Computed values

a single Cl-for-Al substitution 4.9 Å under the mixed Al–Sc termination of Al3Sc(111) was studied in RPBE on rescaled rev-vdW-DF2 geometries (remark: the same calculation in rev-vdW-DF2 missed its lab check on pure metals), where its substitution energy ΔE_sub (Cl source: HCl gas minus 0.5 H2, Al sink: solid Al) equals 2.09 eV. Mo(C6H6)2 adsorbed on a full inhibitor layer of (dimethylamino)trimethylsilane (bound by SiMe3(NMe2) → SiC5H14N* + ½ H2; 2.0 per nm²), less one molecule per cell, on bare Mo(110) (1.54 nm² cell, gas at 10 Pa) was studied in transition-state theory on r2SCAN+rVV10 (remark: not checked against measurements; a structure isn't fully relaxed; with estimated vibrations), where its log₁₀ of the equilibrium fractional surface coverage of the undissociated molecule at 250 °C, reactions excluded equals 0.0. Within r2SCAN on r2SCAN+rVV10 geometries, an F atom (in F3Sn; bonded to Sn; accepting an H bond from O; one of 3 alike) of reacted SnF4 (split into F3HOSn (with OH from the slab, on O) and F (on Al)) on hydroxylated (0001) surface of α-Al2O3 with a bridging OH density of 15.3 nm⁻² (adsorbed at a surface density of 0.73 × 10¹⁴ per cm²) (remark: other products may be lower) is found to have a ground-state Bader charge of F of -0.72 e, an atoms-in-molecules (AIM) charge on F with the core vacancy present and its charge counted of 0.03 e, a Bader electron gain ΔN of the adsorbate in response to core ionization (overestimates the transferred charge) of 0.24 and a range (max − min) of F 1s shifts over like atoms in the initial-state approximation of 0.14 eV. Within ωB97X-D3(BJ), gaseous SiMe2(CF3)⁻ (singlet, anion of: dimethyl(trifluoromethyl)silicon) is found to have a Hirshfeld partial charge on silicon of -0.15 e, a q_Hirshfeld per Me ligand of -0.24 e and a total Hirshfeld charge of the CF₃ fragment of -0.36 e. Within r2SCAN+rVV10, the reaction H2(g) + Cl* → H* + HCl(g) (exchange with a surface group; the two bonds swap partners) at a surface Si atom on Cl-terminated Si(001)-(2×1) (2.36 nm² supercell) is found to have a formed H-Si bond length in the final state (FS) of 1.49 Å. Within ωB97M-V//ωB97X-D3(BJ), the gas-phase ion-pair formation e⁻ + SnMe2(vinyl) → SnMe(vinyl)⁺ + CH3⁻ + e⁻ (remark: not checked against measurements) is found to have a thermochemical reaction threshold ΔE(0 K) of 9.24 eV. the dissociative attachment process e + CHBr → H + CBr⁻ in the gas phase was studied in B2GP-PLYP-D3(BJ)//ωB97X-D3(BJ) (remark: not checked against measurements; a ground state's spin is unsure), where its thermochemical reaction threshold ΔE(0 K) equals 1.86 eV. Within PBEsol + Landauer transport, Co at the fcc Cu Σ13(320)[001] STGB (solute in place of Cu, solute density per area 4.34 nm⁻²) (remark: the same calculation in r2SCAN missed its lab check on pure metals' clean boundaries; the solute hardly binds there; the solute's site lies off the boundary plane; the functionals differ widely on the added resistance; what a magnetic solute adds depends strongly on the functional; may not be converged) is found to have an excess specific resistance relative to the clean boundary of 0.354 fΩ m², an ASR (area-specific resistance) of 0.469 fΩ m², a mean electron reflection probability of 35.4 % and a Landauer conductance per unit cross-sectional area of 0.7536 ×10¹⁵ S/m².